| compound | space group | functional | remark | computed band gap Eg [eV] |
|---|---|---|---|---|
| NaTiVO5 | C2/c | HSE06 | - | 3.9 |
| RbIn2PaBr8 | P2/m | HSE06 | - | 1.6 |
| CuMg14VO16 | Pmmm, orthorhombic | HSE06 | - | 0.0 |
| Cs2TiSeS2 | Cmcm, orthorhombic | HSE06 | - | 2.2 |
| NaDyO2 | I41/amd | HSE06 | 4f levels left out | 5.7 |
| MgCuGa | Pnma, orthorhombic | r²SCAN | - | 0.0 |
| RbKTcF6 | P-31c, trigonal | HSE06 | - | 4.4 |
| Rb3Ag2PbCl9 | P-3m1, trigonal | HSE06 | - | 0.0 |
| CsAgSnF6 | P312 | HSE06 | - | 4.6 |
| CoTaO4 | C2/m, monoclinic | HSE06 | - | 3.4 |
| Cs2AcPuS4 | P2/m | HSE06 | - | 2.3 |
| Hf5VN6 | C2/m, monoclinic | HSE06 | - | 0.0 |